Computed values

Compound & Case & Functional & Remark & Electron affinity (from the bulk band edge, polarization's positive face) [eV] \\
\hline
Pca2_1 HfO2 (101) slab in vacuum (8 cation layers) & polar axis c, with 3 × (O added as a peroxide) on each face per 36 Å² cell & r²SCAN+rVV10 & not checked against measurements; the k-mesh can miss a band edge & 2.28 \\